DFT results

With r²SCAN+rVV10, we obtain for Cd3MnBa2Sb4 in P3m1 an electron DOS mass of 0.34 m0, an electron effective mass in the lightest direction of 0.09 m0, an interband spacing to the next-higher band at the electron band edge of 0.35 eV, a hole density-of-states effective mass of 0.38 m0, a minimum eigenvalue of the hole effective-mass tensor of 0.22 m0 and a m_h* along the heaviest direction of 0.61 m0.